Simulation summary

Formula	Space group	System	Theory	Remark	Isotropic hyperfine parameter a for ¹⁷O [MHz]	Electron–nuclear dipolar coupling constant T for ¹⁷O (A∥ = A_iso + 2T) [MHz]
alpha-quartz SiO2	No. 154	Au-on-Si substitution, charge -2, spin 1/2, about C1 symmetry, nucleus: O with 1 Si at 1.57 Å and 1 Au at 1.97 Å, 1.97 Å from the atom with the most spin, the higher in isotropic coupling's size of 2 such	r2SCAN on HSE06 geometries	in a test radical the isotropic part was over 25% off the all-electron value	-13.4	-9.35